DFT results

According to DFT-PBE, Mn2NiCuSb2 (R3m) (-1.6% uniaxial strain along [0001]) has a net magnetic moment μ of 1.45 μ_B/atom.